{"compound": "tetragonal CaPt₂ZnSi", "space_group": "P4/nmm", "system": "neutral zinc self-interstitial (Znᵢ), 30-atom cell", "method": "DFT-r2SCAN", "density of electronic states g(E) within roughly 0.4 eV on either side of the Fermi level [states/eV per atom]": 0.381}
{"compound": "rhombohedral Hf₅TiN₆", "space_group": "R32", "system": "sodium replacing hafnium (Na_{Hf}) (site 1 of 2), 1 in 20", "method": "DFT-r2SCAN", "density of electronic states g(E) within roughly 0.4 eV on either side of the Fermi level [states/eV per atom]": 0.256}
{"compound": "tetragonal Cr₂Pd₉Sb", "space_group": "P4/mmm", "method": "optB86b-vdW", "density of electronic states g(E) within roughly 0.4 eV on either side of the Fermi level [states/eV per atom]": 1.006, "DOS spin polarization near E_F [%]": 47.01, "maximum atom-resolved spin moment [μ_B]": 3.057}
{"compound": "MnAsSe₄", "system": "neutral vacancy on the manganese sublattice (V_{Mn}) in a sheet, 36-atom cell", "method": "DFT (LDA)", "density of electronic states g(E) within roughly 0.4 eV on either side of the Fermi level [states/eV per atom]": 0.545, "DOS spin polarization near E_F [%]": 2.20, "cell spin magnetic moment [μ_B]": 9.704, "maximum atom-resolved spin moment [μ_B]": 2.698}
{"compound": "tetragonal Sr₂Pd₄SnSb₃", "space_group": "P4̄m2", "method": "rMS-RPBEl", "density of electronic states g(E) within roughly 0.4 eV on either side of the Fermi level [states/eV per atom]": 0.473}
{"compound": "cubic Ti₃AlC", "space_group": "Pm3̄m", "system": "zinc replacing titanium (Zn_{Ti}), 1 in 24", "method": "r²SCAN+SOC", "density of electronic states g(E) within roughly 0.4 eV on either side of the Fermi level [states/eV per atom]": 0.616}
{"compound": "tetragonal Au₄In₅Sn₃", "space_group": "I4̄2m", "system": "mercury replacing indium (Hg_{In}) (site 3 of 3), 10% Hg", "method": "HISS", "density of electronic states g(E) within roughly 0.4 eV on either side of the Fermi level [states/eV per atom]": 0.268}
{"compound": "ZnAl", "space_group": "P4/nmm", "system": "neutral Zn-on-Al antisite, 32-atom cell", "method": "DFT (LDA)", "remark": "doubtful", "density of electronic states g(E) within roughly 0.4 eV on either side of the Fermi level [states/eV per atom]": 0.342}
{"compound": "orthorhombic Zr₃FeN", "space_group": "Cmcm", "system": "gallium replacing iron (Ga_{Fe}), 1 in 6", "method": "DFT-HSE06", "density of electronic states g(E) within roughly 0.4 eV on either side of the Fermi level [states/eV per atom]": 0.441}
{"compound": "C15 lanthanum dialuminide", "system": "neutral nitrogen in an interstitial position (Nᵢ), 24-atom cell", "method": "r²SCAN+SOC", "density of electronic states g(E) within roughly 0.4 eV on either side of the Fermi level [states/eV per atom]": 0.516}
{"compound": "trigonal YSb₄Te₇", "space_group": "P3̄m1", "system": "niobium replacing antimony (Nb_{Sb}) (6-fold site), 1 in 12", "method": "rVV10", "density of electronic states g(E) within roughly 0.4 eV on either side of the Fermi level [states/eV per atom]": 0.584}
{"compound": "tetragonal Ca₂Ir₄ZnP₃", "space_group": "P4̄m2", "method": "SG4", "density of electronic states g(E) within roughly 0.4 eV on either side of the Fermi level [states/eV per atom]": 0.401}
{"compound": "L10 VIr", "space_group": "P4/mmm", "system": "germanium replacing iridium (Ge_{Ir}), 1 in 16", "method": "MS-PBEl", "density of electronic states g(E) within roughly 0.4 eV on either side of the Fermi level [states/eV per atom]": 0.922}
{"compound": "Sb2AsS2", "space_group": "C2/m", "system": "Zn substituting for S (3-fold site), 8.33% Zn", "method": "rVV10", "density of electronic states g(E) within roughly 0.4 eV on either side of the Fermi level [states/eV per atom]": 0.154}
{"compound": "monoclinic YPd₂Zn₅", "space_group": "C2/m", "method": "N12", "density of electronic states g(E) within roughly 0.4 eV on either side of the Fermi level [states/eV per atom]": 0.432}
{"compound": "orthorhombic Zr₃Co₄Ge₂Si₂", "space_group": "Immm", "system": "neutral cobalt on the germanium site (Co_{Ge}), 33-atom cell", "method": "DFT (LDA)", "density of electronic states g(E) within roughly 0.4 eV on either side of the Fermi level [states/eV per atom]": 0.808}
{"compound": "rhombohedral CaMg₂LaAg₄", "space_group": "R3̄m", "system": "neutral vacancy on the lanthanum sublattice (V_{La}), 32-atom cell", "method": "TM", "density of electronic states g(E) within roughly 0.4 eV on either side of the Fermi level [states/eV per atom]": 0.547}
{"compound": "cubic RhZn₇", "space_group": "Fm3̄m", "method": "mBEEF", "density of electronic states g(E) within roughly 0.4 eV on either side of the Fermi level [states/eV per atom]": 0.330}
{"compound": "Fe2Si", "space_group": "P-62m", "system": "Os substituting for Fe (13-fold site), 1 in 18", "method": "DFT-r2SCAN", "density of electronic states g(E) within roughly 0.4 eV on either side of the Fermi level [states/eV per atom]": 0.462, "DOS spin polarization near E_F [%]": -58.33, "cell spin magnetic moment [μ_B]": 37.97, "maximum atom-resolved spin moment [μ_B]": 2.627}
{"compound": "rhombohedral SrNi₁₂B₆", "space_group": "R3̄m", "method": "DFT-HSE06", "density of electronic states g(E) within roughly 0.4 eV on either side of the Fermi level [states/eV per atom]": 0.324}
{"compound": "monoclinic Y₄Hf₂As₅P", "space_group": "Cm", "method": "DFT-PBEsol", "density of electronic states g(E) within roughly 0.4 eV on either side of the Fermi level [states/eV per atom]": 0.280, "enthalpy of mixing ΔH_mix from the P3̄m1 end members Y₂HfP₃ and Y₂HfAs₃ [meV atom⁻¹]": -0.919}
{"compound": "Sc7Te", "space_group": "Cmcm", "system": "P substituting for Te, 1 in 4", "method": "DFT-r2SCAN", "density of electronic states g(E) within roughly 0.4 eV on either side of the Fermi level [states/eV per atom]": 1.221}
{"compound": "cubic NbPtCu₄", "space_group": "F4̄3m", "system": "neutral vacancy on the platinum sublattice (V_{Pt}), 24-atom cell", "method": "rMS-RPBEl", "remark": "doubtful: the average over energy may be far from the value at the Fermi level itself, and can even change the other way", "density of electronic states g(E) within roughly 0.4 eV on either side of the Fermi level [states/eV per atom]": 0.508}
{"compound": "orthorhombic K₃Pt₂O₄", "space_group": "Cmcm", "system": "neutral vacancy on the platinum sublattice (V_{Pt}) (site 2 of 2), 36-atom cell", "method": "HISS", "remark": "doubtful: the average over energy may be far from the value at the Fermi level itself, and can even change the other way", "density of electronic states g(E) within roughly 0.4 eV on either side of the Fermi level [states/eV per atom]": 0.146}
{"compound": "orthorhombic V₃RuRh₄", "space_group": "Amm2", "system": "titanium replacing vanadium (Ti_{V}) (site 1 of 3), 1 in 12", "method": "DFT-PBEsol", "density of electronic states g(E) within roughly 0.4 eV on either side of the Fermi level [states/eV per atom]": 1.011, "DOS spin polarization near E_F [%]": -0.21, "cell spin magnetic moment [μ_B]": 0.880, "maximum atom-resolved spin moment [μ_B]": 0.231}
{"compound": "orthorhombic BaMg₂PtAu", "space_group": "Fmm2", "method": "DFT-PBEsol", "density of electronic states g(E) within roughly 0.4 eV on either side of the Fermi level [states/eV per atom]": 0.420}
{"compound": "tetragonal CaRh₂Ge₂", "space_group": "P4/nmm", "system": "neutral vacancy on the rhodium sublattice (V_{Rh}) (4-fold site), 30-atom cell", "method": "HISS", "density of electronic states g(E) within roughly 0.4 eV on either side of the Fermi level [states/eV per atom]": 0.326}
{"compound": "tetragonal Pt₅GaBi", "space_group": "P4/mmm", "system": "arsenic replacing bismuth (As_{Bi}), 1 in 4", "method": "DFT-r2SCAN", "density of electronic states g(E) within roughly 0.4 eV on either side of the Fermi level [states/eV per atom]": 0.334}
{"compound": "trigonal Zr₂TiMo₃N₆", "space_group": "P312", "system": "oxygen replacing nitrogen (O_{N}), 1 in 18", "method": "DFT (LDA)", "remark": "doubtful: the cells may differ in a second way, such as a distortion that only some of them made, so their differences needn't come from the stated change", "density of electronic states g(E) within roughly 0.4 eV on either side of the Fermi level [states/eV per atom]": 0.345}
{"compound": "TaNbSn", "space_group": "I4mm", "method": "DFT-HSE06", "density of electronic states g(E) within roughly 0.4 eV on either side of the Fermi level [states/eV per atom]": 0.345}
{"compound": "tetragonal AuSnSb₂", "space_group": "I4̄2d", "system": "indium replacing tin (In_{Sn}), 1 in 8", "method": "DFT (LDA)", "density of electronic states g(E) within roughly 0.4 eV on either side of the Fermi level [states/eV per atom]": 0.459}
{"compound": "orthorhombic Sr₂Cu₃O₅", "space_group": "Cmmm", "system": "bromine replacing oxygen (Br_{O}) (site 1 of 3), 10% Br", "method": "DFT (LDA)", "density of electronic states g(E) within roughly 0.4 eV on either side of the Fermi level [states/eV per atom]": 0.238}